Computed values

[r²SCAN-L] orthorhombic PtHg4Cu3 (space group #47): DOS within ~0.4 eV of E_F = 0.297 states/eV per atom
[HSE] Ba6RhPd2Au (space group R3), neutral Pd interstitial, 30-atom cell: DOS within ~0.4 eV of E_F = 0.478 states/eV per atom
[GGA-PBEsol] TlSe-type InGaSe2 (space group I4/mcm), Hg substituting for Ga, 1 in 8: DOS within ~0.4 eV of E_F = 0.211 states/eV per atom
[HSE] C11b Cr2Al (space group #139), point defect Zn_Al, 1 in 9: DOS within ~0.4 eV of E_F = 0.466 states/eV per atom
[MS1] tetragonal Hf4FeGa (space group #124): DOS within ~0.4 eV of E_F = 1.031 states/eV per atom
[HSE] Au2AgTe4 (space group C2/c), neutral Ag vacancy, 28-atom cell: DOS within ~0.4 eV of E_F = 0.381 states/eV per atom
[HSE] PdAu3Cu2In3 (space group P-62m), neutral In vacancy, 27-atom cell: DOS within ~0.4 eV of E_F = 0.257 states/eV per atom
[r²SCAN] monoclinic TaNbV10 (space group #12): DOS within ~0.4 eV of E_F = 1.542 states/eV per atom, largest normal-mode wavenumber at the simulation cell's Brillouin-zone center = 263.8 cm-1, formation energy referenced to the Cmmm phases of NbV5 and TaV5 = 1.185 meV atom⁻¹